Simulation summary

HSE06 on r²SCAN geometries predicts that a Ga atom (neighbours O at 1.84, 1.90 and 1.96 Å; nearest metal Zn at 3.18 Å; 1.79 Å from the defect) with the most spin in its sphere at an O vacancy holding one H (charge 0; as H on metal; the missing O was bonded to 1 In, 1 Ga and 1 Zn; nearest metals Ga at 1.8 Å, Zn at 2.2 Å, In at 2.5 Å, Zn at 3.2 Å and Ga at 3.2 Å) in amorphous mixed oxide of indium, gallium and zinc in the atomic proportions 1:2:1 (remark: a learned potential made the glass; this form is never the stable one in HSE06) has a s-channel spin population in the atom's projector augmented-wave sphere of 0.151 electrons, a spin-up minus spin-down p occupancy of the atom's PAW sphere of 0.097 electrons and a spin-up minus spin-down d occupation in the atom's PAW sphere of 0.007 electrons.
RPBE ΔSCF on r²SCAN+rVV10 geometries gives an O atom (bonded to H, and to 3 W of the surface) of intact adsorbed OH on clean W(110) (0.88 nm⁻² coverage) (remark: its lab check passed, but had no case like this) an O 1s core-level binding energy (CLBE, Fermi-level reference, aligned to one measured peak) of 532.68 eV.
rev-vdW-DF2 predicts that a single Cu adatom on monolayer WSe2 under 1.5% of biaxial tension (remark: the same calculation in r2SCAN+rVV10 missed its lab check on metal adatoms) has an E_ads (vs. isolated atom, negative = bound) of -1.046 eV.
ωB97M-V/SMD//B3LYP-D4 gives the aqueous cleavage of the Si-N bond of Si(NHSiH3)2(NH2)-NHSiH3 (a cluster model of silicon nitride) by H3PO4 with H3O⁺ (3 further explicit waters, etchant at 1 mol/L, its parts already together, associative path) (remark: this method missed its lab check) an electronic energy ΔE of the prereaction complex referenced to the free reactants of -97.8 kJ mol⁻¹, a TS1 electronic energy relative to the free reactants (Si-O bond forms) of -84.8 kJ mol⁻¹, an electronic energy of formation of the first intermediate (adduct) from the isolated reactants of -110.5 kJ mol⁻¹, an electronic energy of TS2 (H transfer) relative to the separated reactants of -108.4 kJ mol⁻¹, a ΔE_elec of INT2 (adduct) vs. separated reactants of -136.9 kJ mol⁻¹ and a ΔEel of the Si–N bond-breaking transition state TS3 vs. separated reactants of -119.9 kJ mol⁻¹.
RPBE//rev-vdW-DF2 predicts that CH2CH2OH(ads) on Cl-precovered Mo(110) with an Cl areal density of 8.9 × 10^14 cm⁻² (lateral cell area: 1.12 nm²) (remark: the same calculation in rev-vdW-DF2 missed its lab check on clean surfaces; the layer rearranges into a higher form than its reference, and a lower one may exist) has an energy of formation from CH4(g), H2O(g) and H2(g) of 4.36 eV and a shift in adsorption energy vs. the clean surface (positive if weaker) of 2.17 eV.
HSE06 ΔSCF on r²SCAN+rVV10 geometries gives a V atom (in C6H13O3V; bonded to 3 O, and to 2 O of the surface) of the adsorbed product of the step O-VO(OiPr)2* + H → O-VO(OiPr)(OCMe2)* + H2 (earlier: VO(OiPr)3 binds at O-H and loses OiPr as iPrOH) on SiO2(101) (α-cristobalite, single SiOH: 4.9 nm⁻²) (0.61 nm⁻² coverage) (remark: not checked against measurements; the product may have lower forms; about the mean of a spin-split line; less sure for a transition metal in a compound) a core-level V 2p3/2 binding-energy shift (relative to V bonded to 4 O in gaseous VO(OiPr)3) of -1.28 eV.
HSE06 on r²SCAN geometries gives a Ga atom (neighbours O at 1.84, 1.85, 1.87 and 1.87 Å; nearest metal Ga at 3.04 Å; 4.63 Å from the defect) at an O vacancy (charge +1; the missing O was bonded to 1 In and 2 Ga; nearest metals In at 2.1 Å, Ga at 2.2 Å, Ga at 2.4 Å, Ga at 2.8 Å and Ga at 2.8 Å) in In-Ga-O in the amorphous phase (In:Ga at. ratio 1:5) (remark: a learned potential made the glass; this form is never the stable one in HSE06) a s-channel spin population in the atom's projector augmented-wave sphere of 0.005 electrons, a spin-up minus spin-down p occupancy of the atom's PAW sphere of 0.005 electrons and a spin-up minus spin-down d occupation in the atom's PAW sphere of 0.001 electrons.
r2SCAN meta-GGA gives Pd2Si (No. 189) (Fe2P prototype, fully relaxed shear in the (0001)[-12-10] slip system) a true (Cauchy) shear stress when sheared by 15.4% of 10.0 GPa, a true (Cauchy) shear stress when sheared by 17.5% of 9.74 GPa and a true (Cauchy) shear stress when sheared by 21% of 8.85 GPa.
r2SCAN meta-GGA gives Ge-doped In2O3 (Ia-3, 4.8×10²⁰ cm⁻³, 1.56% of In sites substituted) (periodically repeated neutral dopants, site with 6 O neighbors and point symmetry -3, r2SCAN lattice constants of the pristine host, no SOC) (remark: not checked against measurements; another form is close in energy, and other methods may prefer it) a dopant scattering strength for electrons 0.99 eV from the band edge at scattering vector 0.54 Å⁻¹, as rms matrix element times cell volume of 39 eV Å³.
r²SCAN+rVV10 gives the reaction O-Ti(NMe2)3* + H2O → O-Ti(NMe2)2(OH)* + HNMe2 (co-reactant's ligand exchange; following O-H* + Ti(NMe2)4 → O-Ti(NMe2)3* + HNMe2; the grafted Ti is bonded to two O of the surface) on hydroxylated monoclinic ZrO2(-111), with 4.5 bridging OH per nm² (1.33 nm² cell) a theoretical thin-slab Eg including surface states prior to reaction of 3.05 eV, a theoretical electronic gap of the thin slab model with its surface states in the TS structure of 2.86 eV and a theoretical gap between the highest occupied and lowest unoccupied levels of the reacted thin slab (surface states included, any gaseous product removed) of 3.70 eV.
HSE06 hybrid DFT predicts that F on O's site next to Sr on Hf's site in HfZrO4 (Pc) (polar orthorhombic phase, Hf and Zr in alternate (001) planes, charge 0, spin 1/2, on the O site with 2 Hf and 1 Zr at a mean 2.11 Å, about C1 symmetry, nucleus: Zr with 7 O at 2.06 to 2.21 Å, 3.18 Å from the atom with the most spin) (remark: this charge is never the stable one; the defect's images may have set the spin's place; the isotropic part is numerically unsure by about 3 MHz; the isotropic part lacks core polarization) has an isotropic hyperfine parameter a for zirconium-91 of 6.27 MHz.
transition-state theory on PBEsol with r²SCAN+rVV10's prefactor gives an isolated Rh adatom on single-layer WS2 (remark: the same calculation in r2SCAN+rVV10 missed its lab check on barriers) a Γ_hop per path in the easiest direction at 25 °C of 0.0016 s⁻¹, a Γ_hop per path in the easiest direction at 100 °C of 2.1 s⁻¹, a Γ_hop per path in the easiest direction at 250 °C of 8000 s⁻¹ and a Γ_hop per path in the easiest direction at 400 °C of 760000 s⁻¹.
harmonic transition-state theory on r²SCAN+rVV10//rev-vdW-DF2 gives the reaction IrCp(CO)2* → Ir(cyclo[CCHCHCHCH])(CO)2* + H* on Ir(100) (remark: the same calculation in rev-vdW-DF2 missed its lab check on barriers; an adsorbate's ring lies on the surface, and has nearly left its metal; it probably has a faster way to split) a log₁₀ of the forward rate constant kf (s⁻¹) at 200 °C of 7.7, a log₁₀ of the forward rate constant kf (s⁻¹) at 300 °C of 8.6, a log₁₀ of the forward rate constant kf (s⁻¹) at 400 °C of 9.3 and a log10 of the reverse rate constant in s⁻¹ at 300 °C, per site at unit coverages of 0.7.
RPBE//rev-vdW-DF2 gives Ru(CH2CHCHCH2)(PhEt) adsorbed on Ru(0001) precovered with 1.3 PhEt per nm² (1.59 nm² cell, PhEt: ethylbenzene) (remark: the same calculation in rev-vdW-DF2 missed its lab check on clean surfaces; an adsorbate's ring lies on the surface, and has nearly left its metal; a bond is so stretched that an adsorbate may be little more than its pieces) a shift in adsorption energy vs. the clean surface (positive if weaker) of 1.45 eV.
r²SCAN-D4//ωB97X-D3(BJ) predicts that the product complex of the gas-phase abstraction Pt(CH3)3Cp + F → Pt(CH2)(CH3)2Cp + HF (doublet) (remark: not checked against measurements) has a relative enthalpy at 298 K (vs. separated reactants) of -197.1 kJ mol⁻¹.
rev-vdW-DF2//r²SCAN+rVV10 gives the ligand transfer F* + B(NMe2)3 → NMe2* + BF(NMe2)2, which hands NMe2 to a top Li atom (originally bonded to 5 F) on LiF (100) (A = 1.18 nm² per surface cell) (remark: not checked against measurements; a surface atom is also pulled from its site) an energy change from the separated reactants to the products as adsorbed, desorption not included of 2.30 eV.
HSE06 hybrid DFT gives Ge on Al's site next to Sc on Al's site in wurtzite AlN (P63mc) (charge 0, spin 1/2, about C1 symmetry, nucleus: Sc with 4 N at 2.05 to 2.10 Å, part of the defect, 2.86 Å from the atom with the most spin) (remark: transition-metal guests' couplings missed their lab check; this charge is never the stable one) a weakest principal component of the scandium-45 hyperfine interaction of 0.09 MHz, an intermediate-magnitude principal value of the ⁴⁵Sc hyperfine tensor of 5.93 MHz, a principal ⁴⁵Sc hyperfine coupling constant (largest in magnitude) of 69.1 MHz and a ⁴⁵Sc contact hyperfine coupling due to core spin polarization of -23.6 MHz.
r2SCAN meta-GGA gives an O atom (bonded to 2 Ga and 1 Zn at 1.83 to 2.36 Å) in amorphous In-Ga-Zn oxide (In:Ga:Zn = 1:3:6) (defect-free, quenched sample 5) (remark: such values missed their lab check; a learned potential made the glass) a ¹⁷O quadrupolar coupling constant C_Q of 6.25 MHz and an asymmetry parameter η of the electric field gradient tensor of 0.50.
r2SCAN meta-GGA predicts that Be on Ga's site in zinc-blende GaP (F-43m) (charge -1, Td symmetry) has a mean Be–P distance over 4 neighbors of the defect Be atom in a 64-site cell with one k-point of 2.217 angstrom and a total magnetic moment (spin contribution) of 0 μB.
LAK on r²SCAN geometries gives an O atom (bonded to 2 Ga and 1 Zn; 2.56 Å from the defect) at interstitial H (charge -1; as H on metal; nearest metals Zn at 1.6 Å, Ga at 2.9 Å, Zn at 3.0 Å, Zn at 3.2 Å and Ga at 3.4 Å) in amorphous Ga-Zn oxide (Ga:Zn = 1:2) (remark: such values missed their lab check; a learned potential made the glass; usually not the lowest form at this charge) a ¹⁷O quadrupolar coupling constant C_Q of 5.36 MHz.
r²SCAN+rVV10 predicts that a single aluminum adatom supported on monolayer ZrS2 in the 1T phase (remark: this method missed its lab check on metal adatoms; may depend on the cell and k-mesh) has an E_ads (vs. isolated atom, negative = bound) of -2.708 eV.
HSE06 hybrid DFT gives oxygen vacancy with incorporated sulfur near the interface between amorphous La2O3 and the amorphous SiO2 beneath it (0.5 Å from interface 1 on the amorphous La2O3 side) (remark: one site in one model; a metastable level; the glass itself may hold the carrier; this method missed its lab check) an ε(+1/0) − E_VBM, a-La2O3 of 0.93 eV.
r2SCAN meta-GGA gives a free-standing 0.21 nm thick (110) film of OsSi (Pm-3m) (1 atomic layer, 300 K, current along [001]) (remark: not checked against measurements; magnetic here, unlike the bulk, perhaps spuriously) a width-normalised Sharvin conductance GSh/W of 3.31 G₀/nm, a conductance per unit cross-section in the ballistic limit of 1.23 ×10¹⁵ S/m², a specific ballistic conductance (G/A) divided by its bulk value of 2.85, a bulk-normalized conductivity (CRTA, same τ as bulk) of 1.60 and a ratio of majority-spin to total ballistic conductance of 42 %.
r²SCAN-D4//ωB97X-D3(BJ) gives the product complex of the gas-phase protolysis Cu(hfac)(vtms) + HI → Cu(vtms)I + Hhfac (singlet; Hhfac: hexafluoroacetylacetone (enol), hfac: hexafluoroacetylacetonate, vtms: vinyltrimethylsilane, SiC5H12) (remark: not checked against measurements) a relative enthalpy at 298 K (vs. separated reactants) of -20.9 kJ mol⁻¹.
DD-r²SCAN predicts that the Ga–Ga complex (Ga_Ge–Ga_Ge) in rutile GeO2 (energetically preferred configuration in each charge state) (remark: the supercell may bias an open shell's anisotropy; not checked against measurements) has a minimum principal component of the elastic dipole tensor for q = 0 (positive = expansive) of 1.4 eV, a median of the three elastic dipole tensor eigenvalues for the defect with charge 0 (positive when the crystal tends to expand) of 16.7 eV and a largest principal value of the elastic dipole tensor in charge state 0 (positive for lattice expansion) of 22.8 eV.
r²SCAN molecular dynamics gives one impact of a neutral 25 eV Br atom on a-Si3N4 with F and NH after structural rearrangement (normal incidence at 0 K, aimed 0.1 Å off the highest Si, the path missing an F 0.6 Å above the top by 0.69 Å and an Si 0.8 Å below the top by 0.10 Å) (remark: one trajectory, not a mean; a learned potential made the glass) a maximum recoil energy Er,max of F slab atoms of 8.93 eV and a maximum recoil energy Er,max of H slab atoms of 0.66 eV.
B3LYP-D4/C-PCM with no outer waters predicts that [WO(C6H4O2)(OH)(H2O)2](aq) (distorted octahedral, doublet, ligand bound by 2 phenolic O; ligand, in any protonation state: catecholate) has a distance from the most positive H to its bonded O atom of 0.973 angstrom, a zero-point vibrational energy (ZPVE) of 401.5 kJ mol⁻¹ and a coordination number of W of 6.
HSE06 ΔSCF on r²SCAN geometries predicts that an O atom (of a hydroxyl; neighbours Ga at 1.87 Å (which has 4 O), Ga at 1.91 Å (4 O); H at 0.988 Å; 0.99 Å from the defect) at two interstitial H from a split H2 (charge 0; as one H on metal and a hydroxyl; the metals nearest to either H are Ga at 1.6 Å, Ga at 2.4 Å, Ga at 2.5 Å, Zn at 2.8 Å and Ga at 3.0 Å) in Ga-Zn-O in the amorphous phase (Ga:Zn at. ratio 5:1) (remark: a learned potential made the glass) has an O 1s binding energy relative to the average for oxygen in the defect-free film of 1.81 eV.
r²SCAN+rVV10 predicts that one CH4 molecule in amorphous SiC:H with a hydrogen content of 42 at.% (simulation cell Si40C44H60) (at one cell's bottleneck, in a ring of 9 Si and 9 C atoms, centred 1.29 Å from the nearest atom of the undisturbed glass, closest contact H to H 1.69 Å, at the transition state) (remark: the glass is a bond-switching model) has a guest harm. vib. freq. (7th highest, glass fixed) of 1360 1/cm, a guest harm. vib. freq. (8th highest, glass fixed) of 1320 1/cm, a guest harm. vib. freq. (9th highest, glass fixed) of 1300 1/cm, a guest harm. vib. freq. (10th highest, glass fixed) of 730 1/cm, a guest harm. vib. freq. (11th highest, glass fixed) of 510 1/cm and a guest harm. vib. freq. (12th highest, glass fixed) of 400 1/cm.
transition-state theory with Eckart tunneling on ωB97M-V//ωB97X-D3(BJ) gives the bimolecular gas-phase abstraction step CF3 + Al(CH3)3 → CHF3 + Al(CH2)(CH3)2 a log10 k at 100 °C (high-pressure limit, k in cm³ molecule⁻¹ s⁻¹) of -17.6, a log10 k at 200 °C (high-pressure limit, k in cm³ molecule⁻¹ s⁻¹) of -17.0, a log10 k at 300 °C (high-pressure limit, k in cm³ molecule⁻¹ s⁻¹) of -16.5 and a log10 k at 400 °C (high-pressure limit, k in cm³ molecule⁻¹ s⁻¹) of -16.2.
LAK on r²SCAN geometries predicts that an O atom (neighbours Ga at 1.94 Å (which has 3 O), Zn at 1.97 Å (4 O), In at 2.12 Å (5 O), Zn at 2.14 Å (4 O); 3.43 Å from the defect) at an O vacancy holding one H (charge 0; as H on metal; the missing O was bonded to 1 Ga and 2 Zn; nearest metals Ga at 1.9 Å, Zn at 1.9 Å, Zn at 2.2 Å, Zn at 3.4 Å and Ga at 3.8 Å) in amorphous InGaZnO4 (remark: a learned potential made the glass; it may ionize in a larger cell; this form is never the stable one in HSE06) has a s-channel spin population in the atom's projector augmented-wave sphere of 0.012 electrons and a spin-up minus spin-down p occupancy of the atom's PAW sphere of 0.061 electrons.
r²SCAN ΔSCF on r²SCAN+rVV10 geometries gives a Cl atom (in a molecule with no bond to the surface; bonded to 2 F) of intact adsorbed ClF3 on fluorinated (-111) facet of m-HfO2 (θ_F = 18.3 nm⁻²) (0.76 nm⁻² coverage) (remark: not checked against measurements; the surface is metastable, as it has a lower form; partly dissociated, with a bond stretched by over 18%; a bond of the surface opens; less sure, as electrons probably drifted into a level that the hole pulls down; a charge-transfer final state, so the main line may lie higher; functionals disagree widely) a ΔEB(Cl 2p3/2) relative to Cl bound to 3 F in ClF3(g) of -0.56 eV and a core-hole screening part of the Cl 2p3/2 CLS relative to Cl coordinated to 3 F in an isolated ClF3 molecule of -2.39 eV.